Calculated properties

We ran SevenNet-0+D3(BJ) (machine-learned potential) on the (100) surface of Zn6SeTe5 (C2) (19.1 Å film) and found that its surface energy σ is 0.42 J m⁻².